Computed values

SiO₂(101) (α-cristobalite, 4.9 single silanols/nm²), band of the O-H stretch of weakly hydrogen-bonded OH bonded to Si (the higher in wavenumber of 2 such; 2 modes per cell) at the reacting site before the step O-SiMe3* + Al2Me6 → O-Al2Me5* + SiMe4 (earlier: SiMe3(NMe2) binds at O-H and loses NMe2 as HNMe2), cell area 1.6 nm² by GGA-PBEsol (remark: not checked against measurements) -> IR intensity per cell with the field normal to the surface 0.4 km/mol